[r2SCAN meta-GGA] Ta3Al3B (Fd-3m): Drude plasma frequency = 1.97 eV, rms Fermi velocity ⟨v_F²⟩^(1/2) = 2.77 ×10⁵ m/s, ρλ = 37.9 ×10⁻¹⁶ Ω m²
[r²SCAN+rVV10] monoclinic C6H6AsBrO3 (P2_1/c): electron occupation of the 2p subshell per carbon atom = 2.8, occupied C 2p band center relative to the valence band maximum = -4.23 eV, electron occupation of the 1s subshell per hydrogen atom = 0.6, occupied H 1s band center relative to the valence band maximum = -5.71 eV, electron occupation of the 4s subshell per arsenic atom = 0.7, occupied As 4s band center relative to the valence band maximum = -9.87 eV
[HSE06 hybrid DFT] CsYSiO4 (P21/m): computed E_g (direct) = 6.22 eV, computed fundamental gap including spin–orbit effects = 6.22 eV
[r²SCAN+rVV10] CaAl2Te4 (Cccm): electric field gradient (EFG) V_zz at calcium nuclei = 0.81 ×10²¹ V/m², (V_xx − V_yy)/V_zz at the Ca site = 0.93, Ca quadrupolar coupling magnitude = 0.795 MHz, highest pure quadrupole resonance frequency of calcium = 0.155 MHz, electric field gradient (EFG) V_zz at aluminum nuclei = -0.46 ×10²¹ V/m², (V_xx − V_yy)/V_zz at the Al site = 0.64
[r2SCAN meta-GGA] monoclinic Pu3Au4Zn2 intermetallic (C2/m): plutonium 6d density of states at the Fermi energy per eV per plutonium atom = 0.61, plutonium 5f density of states at the Fermi energy per eV per plutonium atom = 0.99, gold 5d density of states at the Fermi energy per eV per gold atom = 0.051, zinc 3d density of states at the Fermi energy per eV per zinc atom = 0.005
[r2SCAN meta-GGA] tetragonal neodymium cobalt silicide NdCoSi (P4/nmm): volume = 19.0 Å³ per atom
[HSE06 hybrid DFT] orthorhombic calcium yttrium iron oxide CaYFe2O6 (Pmn2_1): computed band gap E_g = 1.14 eV
[r2SCAN meta-GGA] tetragonal tantalum molybdenum boride Ta2MoB2 (P4/mbm): average Bader charge of Ta = 1.32 e, average Bader charge of Mo = -0.01 e, average Bader charge of B = -1.31 e
[r²SCAN+U] cubic lithium cobalt chloride Li6CoCl8 (Fm-3m): ΔE to next VB (same spin) = 0.15 eV
[r2SCAN meta-GGA] monoclinic Ag2Zn4Ga intermetallic (C2/m): modulus of elasticity in shear = 38.1 GPa, Young's modulus E = 100 GPa, ν = 0.31, ρ = 8.10 g cm⁻³, bulk modulus B = 89.1 GPa, universal anisotropy index A^U = 0.98
[r2SCAN meta-GGA] tetragonal Sc2AgAl2 intermetallic (P4/mbm): unscreened intraband plasma energy = 3.21 eV, minimum unscreened plasma energy over polarizations = 2.94 eV, lowest plasmon energy = 13.12 eV, localised surface plasmon Q factor (−ε_1/ε_2) for 633 nm light = 0.05, solar absorptance of an opaque sample = 43 %, visible light transmittance of a 10 nm film = 27 %
[r²SCAN shifted to the HSE06 gap] monoclinic sodium lithium neptunium oxide NaLi2NpO4 (Cm): RI (long-wavelength limit) = 1.89, high-frequency dielectric constant = 3.59, 589 nm refractive index = 1.93, long-wavelength Δn = 0.121, refractive-index anisotropy at 589 nm = 0.118, ν_d = 33